Computed values

At the r²SCAN level, Ag2GeO3 (Cmc21) shows a 4d orbital population per Ag atom (occupied states) of 9.9, a silver 4d band centre (filled states only, valence band top at zero) of -2.22 eV, a 4s orbital population per Ge atom (occupied states) of 0.5, a germanium 4s band centre (filled states only, valence band top at zero) of -8.33 eV, a 4p orbital population per Ge atom (occupied states) of 1.0 and a germanium 4p band centre (filled states only, valence band top at zero) of -5.24 eV.
At the r²SCAN level, Mg4NbRh5 (P4/mmm) shows a CIELAB lightness L* of 78, a CIELAB a* of -3, a yellowness (b*) of 3 and a metric chroma C*ab of 4.
At the r²SCAN level, Ba4InReO8 (Cmmm) shows an average Bader charge of Ba of 1.55 e, an average Bader charge of In of 1.93 e, an average Bader charge of Re of 2.51 e and an average Bader charge of O of -1.33 e.
According to r²SCAN, Rb2NbF7 (C2/c) has an electron DOS effective mass of 20 m_e, a Nc at 300 K of 2.2e+21 cm^-3, an energy separation to the next conduction band of 0.00 eV, a mh of 37 m_e, a DOS effective mass m*_DOS (holes) of 27 m_e and a 300 K effective density of valence-band states NV of 3.5e+21 cm^-3.
According to r²SCAN, NbCuZn (I4mm) has an average Bader volume per Nb atom of 15.6 Å3, an average Bader volume per Cu atom of 13.8 Å3 and an average Bader volume per Zn atom of 13.7 Å3.
At the r²SCAN level, Y2Pd3Ge5 (Ibam) shows a 4d-projected local density of states at the Fermi level per eV per yttrium atom of 0.36, a 4d-projected local density of states at the Fermi level per eV per palladium atom of 0.21, a 4s-projected local density of states at the Fermi level per eV per germanium atom of 0.071 and a 4p-projected local density of states at the Fermi level per eV per germanium atom of 0.24.
According to r²SCAN, Ba5AgGa2 (I4/mcm) has a mean atomic volume of 40.9 Å^3/atom.
According to r²SCAN, Fe8Co2Rh (C2/m) has a net spin moment of 2.43 μ_B/atom.
According to r2SCAN+rVV10, BiAt (C2/m) has a computed bandgap energy of 0.56 eV.
According to r²SCAN, Sc3Au2Sn (Cmmm) has an average Bader volume per Sc atom of 11.6 Å3, an average Bader volume per Au atom of 28.9 Å3 and an average Bader volume per Sn atom of 29.9 Å3.
According to r²SCAN, Zr2AsP (R3m) has a formation energy per atom of -1.45 eV atom⁻¹.
At the r²SCAN level, Na3NpS4 (P2/c) shows a formation energy per atom of -1.53 eV atom⁻¹.
According to r²SCAN, Lu5Si3 (P63/mcm) has a CIELAB lightness L* of 76, a CIELAB a* of 3, a yellowness (b*) of 0.00 and a metric chroma C*ab of 3.
At the r2SCAN+U+rVV10 level, Cs3TiBr6 (C2/c) shows an electric field gradient (EFG) Vzz at titanium nuclei of 8.59 ×10²¹ V/m², an EFG asymmetry parameter η at the Ti site of 0.06, an absolute value of eQV_zz/h at the titanium nucleus of 51.3 MHz and a highest Ti NQR frequency of 11.0 MHz.
At the r²SCAN level, Sc4GeC2Sb (P-6m2) shows an electric field gradient (EFG) Vzz at germanium nuclei of -25.6 ×10²¹ V/m², an EFG asymmetry parameter η at the Ge site of 0.00, an absolute value of eQV_zz/h at the germanium nucleus of 122 MHz, a highest Ge NQR frequency of 20.3 MHz, an electric field gradient (EFG) Vzz at carbon nuclei of 0.43 ×10²¹ V/m² and an EFG asymmetry parameter η at the C site of 0.00.
At the r²SCAN level, PuOF (P4/nmm) shows a B/G ratio of 2.41, a longitudinal sound velocity of 4.30 km s⁻¹, a S-wave velocity VS of 2.22 km s⁻¹, a vm of 2.49 km s⁻¹, a Debye temp. of 300 K and an amorphous limit of the lattice thermal conductivity of 0.80 W/(m K).
According to r²SCAN, BaCaMgSn2 (I-4m2) has a plasma energy of 1.36 eV, a square root of the mean-square Fermi velocity of 3.37 ×10⁵ m/s, an electrical resistivity times electron MFP of 93.2 ×10⁻¹⁶ Ω m², a ħω_p,min of 1.19 eV, a max. plasma freq. of 1.44 eV and a ρλ product along the best axis of 83.3 ×10⁻¹⁶ Ω m².
At the r2SCAN+U level, SnV2(PO4)3 (C2) shows an energy above the hull (EAH) of 54 meV per atom, a mass per unit volume of 3.56 g/cm3 and a DFT+SOC formation energy of -2.404 eV atom⁻¹.
According to r²SCAN, YNi3Al2 (P6/mmm) has an average Bader volume per Y atom of 15.0 Å3, an average Bader volume per Ni atom of 18.8 Å3 and an average Bader volume per Al atom of 8.5 Å3.
At the r²SCAN level, SrCaGaSn (Amm2) shows a plasma energy of 2.33 eV, a square root of the mean-square Fermi velocity of 4.79 ×10⁵ m/s, an electrical resistivity times electron MFP of 44.3 ×10⁻¹⁶ Ω m², a ħω_p,min of 1.04 eV, a max. plasma freq. of 3.59 eV and a ρλ product along the best axis of 19.0 ×10⁻¹⁶ Ω m².
According to r²SCAN, BaNi2Sb2 (P21/m) has a formation energy per atom of -0.56 eV atom⁻¹.
According to r²SCAN, Ba2ZnTcO6 (Fm-3m) has a CIELAB lightness L* of 55, a CIELAB a* of 1, a yellowness (b*) of -11 and a metric chroma C*ab of 11.
At the r2SCAN shifted to the HSE06 gap level, SrPuN2 (P63/mmc) shows a computed absorption onset energy minus bandgap of 0.00 eV, a photon energy at which the direct absorption coefficient reaches 10 μm⁻¹ of 1.88 eV, a linear absorption coefficient (direct transitions, 589 nm) of 23 per μm and a photovoltaic efficiency limit of a 0.5 μm film from direct optical transitions of 33.3 %.
At the r2SCAN+U shifted to the HSE06 gap level, RaCuFeF7 (C2) shows a photon energy at which the direct absorption coefficient reaches 1 μm⁻¹ of 4.36 eV, a computed absorption onset energy minus bandgap of 0.06 eV, a photon energy at which the direct absorption coefficient reaches 10 μm⁻¹ of 5.78 eV, a linear absorption coefficient (direct transitions, 589 nm) of 0.00 per μm and a photovoltaic efficiency limit of a 0.5 μm film from direct optical transitions of 0.0 %.
At the r²SCAN level, Nb2P4O15 (P-1) shows a 4d orbital population per Nb atom (occupied states) of 2.6, a niobium 4d band centre (filled states only, valence band top at zero) of -3.12 eV, a 3p orbital population per P atom (occupied states) of 1.1, a phosphorus 3p band centre (filled states only, valence band top at zero) of -5.66 eV, a 2p orbital population per O atom (occupied states) of 4.9 and an oxygen 2p band centre (filled states only, valence band top at zero) of -2.68 eV.
According to r2SCAN+U shifted to the HSE06 gap, ε-FeO(OH) has a photon energy at which the direct absorption coefficient reaches 1 μm⁻¹ of 3.54 eV, a computed absorption onset energy minus bandgap of 0.31 eV, a photon energy at which the direct absorption coefficient reaches 10 μm⁻¹ of 3.82 eV, a linear absorption coefficient (direct transitions, 589 nm) of 0.00 per μm and a photovoltaic efficiency limit of a 0.5 μm film from direct optical transitions of 1.2 %.
According to HSE06, NaPuS2 (R-3m) has a computed bandgap energy of 1.62 eV.
At the r²SCAN level, AgZr4S8 (R-3m) shows a 4d orbital population per Ag atom (occupied states) of 9.9, a band center ε_4d − EF of occupied Ag states of -4.12 eV, a 4d orbital population per Zr atom (occupied states) of 2.6, a 3p orbital population per S atom (occupied states) of 4.6 and a band center ε_3p − EF of occupied S states of -3.90 eV.
According to r²SCAN, Ti4PdAu (P4/mmm) has a ρλ product along the least favorable axis of 20.6 ×10⁻¹⁶ Ω m².
At the r²SCAN level, Sc5InGa2 (I4/mcm) shows a logarithmic volume derivative of the magnetic moment of 1.64 and a bulk modulus (K) of 71.8 GPa.
According to r2SCAN+rVV10 shifted to the HSE06 gap, CsTl2Zn2Cl7 (R32) has a zero-frequency electronic refractive index of 1.74, an optical permittivity ε_opt of 3.04, a RI at 589 nm of 1.78, a birefringence Δn at long wavelengths of 0.012, a refractive-index anisotropy at 589 nm of 0.011 and an Abbe value of 27.
According to r²SCAN, SrLa3Ge8 (P-4m2) has an average Bader charge of Sr of 1.38 e, an average Bader charge of La of 1.49 e and an average Bader charge of Ge of -0.73 e.